## gaseous SiH(OMe)2⁻, singlet, anion of: hydridodimethoxosilicon
ωB97X-D3(BJ) results
zero-point energy: 2.483 eV

## gaseous SiH2(OiPr)⁻, singlet, anion of: dihydrido(isopropoxo)silicon
ωB97X-D3(BJ) results
zero-point energy: 3.064 eV

## gaseous GeCl2I⁺, singlet, cation of: dichloroiodogermyl radical
ωB97X-D3(BJ) results
zero-point energy: 0.107 eV

## gaseous SbOCl2⁺, singlet, rearranged, cation of: dichlorooxoantimony
ωB97X-D3(BJ) results
zero-point energy: 0.144 eV

## gaseous W(OH)4⁻, doublet, anion of: tetrahydroxotungsten
ωB97X-D3(BJ) results
zero-point energy: 1.438 eV

## gaseous Ni(CO)2(py)⁺, doublet, cation of: dicarbonyl(pyridine)nickel
ωB97X-D3(BJ) results
zero-point energy: 2.913 eV

## gaseous NiCl(OH)⁻, doublet, anion of: chloro(hydroxo)nickel
ωB97X-D3(BJ) results
zero-point energy: 0.353 eV

## gaseous GeBr3I⁺, doublet, cation of: tribromoiodogermane
ωB97X-D3(BJ) results
zero-point energy: 0.104 eV
lowest normal-mode frequency (harmonic): 59 1/cm
highest normal-mode frequency (harmonic): 401 1/cm

## gaseous Pd(hfac)2⁻, doublet, anion of: bis(hexafluoroacetylacetonato)palladium
ωB97X-D3(BJ) results
zero-point energy: 3.628 eV

## gaseous WCp(CO)2(NO)⁻, doublet, anion of: dicarbonyl(cyclopentadienyl)(nitrosyl)tungsten
ωB97X-D3(BJ) results
zero-point energy: 2.931 eV

## gaseous Mo(PF3)⁻, quartet, anion of: (trifluorophosphine)molybdenum
ωB97X-D3(BJ) results
remark: a ground state's spin is unsure
zero-point energy: 0.245 eV
lowest normal-mode frequency (harmonic): 106 1/cm
highest normal-mode frequency (harmonic): 813 1/cm

## gaseous LuMe2⁺, singlet, cation of: dimethyllutetium
ωB97X-D3(BJ) results
zero-point energy: 1.834 eV

## gaseous Ir(MeCp)(chd), name: (1,3-cyclohexadiene)(methylcyclopentadienyl)iridium
ωB97X-D3(BJ) results
zero-point energy: 6.526 eV

## gaseous SiH2(NCMe)⁺, doublet, cation of: (acetonitrile)dihydridosilicon
ωB97X-D3(BJ) results
zero-point energy: 1.720 eV

## gaseous Si(NsBu2), name: (di-sec-butylamido)silicon
ωB97X-D3(BJ) results
zero-point energy: 6.925 eV

## gaseous BBr2⁻, singlet, anion of: boron dibromide
ωB97X-D3(BJ) results
zero-point energy: 0.063 eV

## gaseous SiMe(NC4H8), name: methyl(pyrrolidino)silicon
ωB97X-D3(BJ) results
zero-point energy: 4.288 eV

## gaseous RuCl3Br⁻, quartet, anion of: bromotrichlororuthenium
ωB97X-D3(BJ) results
zero-point energy: 0.114 eV
highest normal-mode frequency (harmonic): 368 1/cm

## gaseous GeMe2(NH2)⁻, singlet, anion of: amidodimethylgermanium
ωB97X-D3(BJ) results
zero-point energy: 2.616 eV

## gaseous SiMe3(OiPr), name: isopropoxytrimethylsilane
ωB97X-D3(BJ) results
zero-point energy: 5.738 eV

## gaseous Ru(NMe2)2⁻, quartet, anion of: bis(dimethylamido)ruthenium
ωB97X-D3(BJ) results
remark: a ground state's spin is unsure
zero-point energy: 4.357 eV

## gaseous SbCl2(OEt), name: dichloro(ethoxo)antimony
ωB97X-D3(BJ) results
zero-point energy: 1.994 eV

## gaseous Mo(NtBu)2(OH)2, name: bis(tert-butylimido)dihydroxomolybdenum
ωB97X-D3(BJ) results
zero-point energy: 7.678 eV

## gaseous YCp2⁻, singlet, anion of: bis(cyclopentadienyl)yttrium
ωB97X-D3(BJ) results
zero-point energy: 4.538 eV

## gaseous ZrPhCl3⁺, doublet, cation of: trichloro(phenyl)zirconium
ωB97X-D3(BJ) results
zero-point energy: 2.540 eV

## gaseous Al(SiH3)Cl2⁻, doublet, anion of: dichloro(silyl)aluminium
ωB97X-D3(BJ) results
zero-point energy: 0.731 eV
lowest normal-mode frequency (harmonic): 81 1/cm
highest normal-mode frequency (harmonic): 2146 1/cm

## gaseous As(OEt), name: ethoxoarsenic
ωB97X-D3(BJ) results
zero-point energy: 1.912 eV

## gaseous In(O2CH)⁺, doublet, cation of: (formato)indium
ωB97X-D3(BJ) results
zero-point energy: 0.630 eV
lowest normal-mode frequency (harmonic): 302 1/cm
highest normal-mode frequency (harmonic): 3125 1/cm

## gaseous ZrCl3(dmp), name: trichloro(3-dimethylaminopropyl)zirconium
ωB97X-D3(BJ) results
zero-point energy: 4.719 eV

## gaseous ScI⁺, doublet, cation of: scandium monoiodide
ωB97X-D3(BJ) results
zero-point energy: 0.021 eV
vibrational frequency (harmonic): 333 1/cm

## gaseous Ir(C5Me5)⁺, doublet, cation of: (pentamethylcyclopentadienyl)iridium
ωB97X-D3(BJ) results
zero-point energy: 6.074 eV

## gaseous Ir(hfac)⁺, doublet, cation of: (hexafluoroacetylacetonato)iridium
ωB97X-D3(BJ) results
zero-point energy: 1.874 eV